First-principles data

compound  space group  method  result
FrCmSe2  R-3m, no. 166  r²SCAN+rVV10  electron mass (in the ab plane) 0.48 m_e; electron mass (along c) 0.62 m_e
CuBrCl  Cm, no. 8  r²SCAN+rVV10  electron mass (along b) 3.6 m_e; electron mass (along c) 3.9 m_e
NaI·2H2O  P-1, no. 2  r²SCAN+rVV10  electron mass (at 13° from a) 0.36 m_e; electron mass (at 8° from the normal to the ab plane) 0.40 m_e; electron mass (at 13° from b) 0.44 m_e
C11H12Cl2N6O  P-1, no. 2  r²SCAN+rVV10  electron mass (at 7° from [1−10]) 1.7 m_e; electron mass (at 8° from [110]) 6.9 m_e
Mg2InUS6  R3  r2SCAN  electron mass (in the ab plane) 1.9 m_e; electron mass (along c) 1.2 m_e
Ba2MnSi2O7Cl  P4bm, no. 100  r²SCAN+U  electron mass (in the ab plane) 1.8 m_e
Ba3Si4As6  P21/m, no. 11  r²SCAN+rVV10  electron mass (along a) 0.16 m_e; electron mass (normal to the ab plane) 1.3 m_e; electron mass (along b) 2.8 m_e
Rb2PbCd2Te4  C2/m, no. 12  r²SCAN+rVV10  electron mass (along b) 0.27 m_e; electron mass (at 3° from a) 0.35 m_e; electron mass (at 3° from the normal to the ab plane) 2.3 m_e
CrVS4  C2, no. 5  r²SCAN+rVV10  electron mass (along c) 1.5 m_e; electron mass (along b) 3.2 m_e; electron mass (normal to the bc plane) 31 m_e
UBr3Cl  C2/m  r²SCAN+rVV10  electron mass (at 12° from [10−1]) 2.6 m_e; electron mass (along b) 3.0 m_e; electron mass (at 12° from [101]) 13 m_e
Na5GeAs3  P21/c, no. 14  r2SCAN  electron mass (along b) 0.58 m_e; electron mass (normal to the ab plane) 0.65 m_e; electron mass (along a) 5.0 m_e
KNaTeO4  P21/m, no. 11  r2SCAN  electron mass (along b) 0.60 m_e; electron mass (at 5° from the normal to the bc plane) 0.68 m_e; electron mass (at 5° from c) 0.74 m_e